DFT results

compound	symmetry	system	functional	remark	result	lab value
NiO2F2	P-1	-	r2SCAN+rVV10	doubtful	mean electron effective mass 2.93 electron masses	-
rhombohedral Zr₃SeS₅	R3	+0.5% isotropic strain within the (0001) plane	HSE06+D3	-	computed band gap 1.70 eV	-
rhombohedral NaZr₂BiTe₂	R3̄m	-	rMS-RPBEl	-	volume 28.4 Å³ per atom	-
triclinic AuBiW₂O₈	P1̄	-	HSEsol	-	volume 13.6 Å³ per atom	-
zinc-blende Sn₀.₅Si₀.₅	-	-	AFQMC	-	cohesive energy 3.961 eV/atom	-
CsAgAu2Se2	C2/m	-	DFT-LDA	-	volume 28.2 Å³ per atom	-
orthorhombic YSO	Cmce	-	DFT-LDA	doubtful: it includes the strain energy of another functional's geometry	formation energy -2.95 eV per atom	-
alpha-CuInSe₂	-	-	HSE	-	computed band gap 0.77 eV	band gap = 1.04 eV (298 K)
CsCl-type TiCo	-	[001]–[110] shear strain: +6.75%	GGA-PBEsol	-	density of states within about 0.2 eV of the Fermi level 1.095 states/eV per atom; mean Fermi velocity 3.135 10⁵ m/s; spin polarisation near the Fermi level 15.75 %; largest spin moment on one atom 0.784 μB; energy relative to the unstrained cell 12.83 meV/atom; shear stress 4.585 GPa	-
Zr8AgAuIn2	C2/m	+1% biaxial strain in the (001) plane	HSE	-	volume 22.0 Å³ per atom	-
orthorhombic ordered Ti₀.₅Zr₁.₅Ga	Fmm2	-	GGA-PBEsol	-	longitudinal speed of sound in a polycrystal 5.334 km/s; transverse speed of sound in a polycrystal 2.903 km/s; elastic Debye temperature 362.6 K	-
tetragonal Ga₂AlNAs₂	I4̄m2	-	PET-OMat-S (machine-learned potential)	without LO-TO splitting	highest zone-center phonon frequency 446 cm⁻¹	-
cubic ScHfRuPt	F4̄3m	-	WC	-	density of states within about 0.2 eV of the Fermi level 0.724 states/eV per atom; mean Fermi velocity 4.688 10⁵ m/s	-
tetragonal CoRh₂Ir	I4̄m2	-	AM05	doubtful: it includes the strain energy of another functional's geometry	formation energy 0.04 eV per atom	-
SrSnPbTe3	Imm2	-	r²SCAN	-	computed smallest direct gap 1.280 eV	-
rhombohedral ordered Cd₀.₇₅Hg₀.₂₅Se	R3m	-	r²SCAN	-	volume 29.0 Å³ per atom	-
tetragonal CoPt₂Ni	P4/mmm	-	GGA-PBEsol	-	formation energy -0.07 eV per atom	-
monoclinic Ta₄CuAg₃Al₄	P2/m	-	r²SCAN	-	mean distance from Cu to its 6 nearest neighbours 2.507 Å; mean distance from Ag to its 6 nearest neighbours 2.568 Å	-
monoclinic MoSnO₂	C2/m	-	HSE	doubtful: it includes the strain energy of another functional's geometry	formation energy -1.20 eV per atom	-
SrMgAl4	Cmmm	-	GGA-PBEsol	-	lattice constant a 4.629 Å; lattice constant b 7.978 Å; lattice constant c 7.108 Å; density 2.781 g/cm³; mean distance to the nearest neighbour 2.846 Å; mean distance from Mg to its 12 nearest neighbours 3.035 Å	-
cubic MgTaIr₂	Fm3̄m	-	GGA-PBEsol	-	volume 15.3 Å³ per atom	-
orthorhombic MnGa	Cmcm	[100]–[010] shear strain: +1.2%	TM	-	net magnetic moment 1.53 μB per atom	-
InAl2GaBAs5	Cm	+1% biaxial strain in the (001) plane	HSE	-	lattice constant a 20.86 Å; lattice constant b 3.959 Å; lattice constant c 5.541 Å; density 4.702 g/cm³; mean distance to the nearest neighbour 2.337 Å; shortest distance from Al to its first shell of neighbours 2.429 Å	-
BaSrZnAs2	Cmc21	on the lattice of BaSrZnP2	B1WC	-	computed smallest direct gap 1.207 eV	-